crystal & symmetry & system & observed & functional & remark & result \\
\hline
Fe-Mn-Ni compound FeMnNi & Fmm2 & - & - & PET-OMat-S (machine-learned potential) & - & bulk modulus 102 GPa \\
C2 Cr1 Mo1 Se2 & P2/m & - & - & DFT (r2SCAN) & - & density of states within about 0.2 eV of the Fermi level 0.416 states/eV per atom \\
titanium monosilicide & Cmmm & - & TiSi (FeB type, Pnma): density 4.34 g/cm³ & DFT (PBEsol) & - & lattice constant a 3.631 Å; lattice constant b 4.106 Å; lattice constant c 3.786 Å; density 4.470 g/cm³; mean distance to the nearest neighbour 2.623 Å; shortest distance from Ti to its first shell of neighbours 2.623 Å \\
SrTi$_{2}$ZrO$_{6}$ (strontium titanium zirconium oxide) & P4/mmm & 8 GPa & - & MACE-MPA-0 (machine-learned potential) & - & volume 11.4 Å³/atom \\
Pb$_{2}$CaFeO$_{4}$ (lead calcium iron oxide) & Pmmm & - & - & DFT (PBE) & - & density of states within about 0.2 eV of the Fermi level 0.258 states/eV per atom; spin polarisation near the Fermi level -52.79 %; largest spin moment on one atom 2.868 μB \\
Ga3AlO6 & Cm & -0.5% biaxial strain in the (100) plane & - & DFT (PBE) & - & volume 10.6 Å³/atom \\
manganese selenide & P6$_{3}$/mmc & -0.5% [0001] uniaxial strain & - & DFT (r2SCAN) & - & largest spin moment on one atom 4.215 μB; energy relative to the unstrained cell 0.264 meV/atom; uniaxial stress, positive in tension -0.572 GPa \\
rutile zinc fluoride & - & +0.75% [001]/[100] shear strain & - & DFT (PBE) & - & static dielectric constant 8.6 \\
ordered Zr$_{0.5}$Ti$_{0.5}$NbN$_{2}$ & R3m & biaxial ε$_{∥}$ = -1%, (0001) plane & - & DFT (PBEsol) & doubtful & energy relative to the unstrained cell 3.364 meV/atom \\
Li$_{7}$Au$_{2}$N$_{3}$ (lithium gold nitride) & R-3m & - & - & DFT (PBE) & - & bulk modulus 67 GPa \\
ordered Sc$_{0.6}$Ga$_{0.4}$N & C2/m & biaxial ε$_{∥}$ = -2.25%, (100) plane & - & DFT (PBEsol) & - & mean electron effective mass 0.34 m_e \\
ordered Ga$_{0.5}$Al$_{0.5}$P & Pmc2$_{1}$ & +2.4% [001] uniaxial strain & - & DFT (r2SCAN) & - & mean electronic relative permittivity 8.342; long-wavelength refractive index (mean over directions) 2.888 \\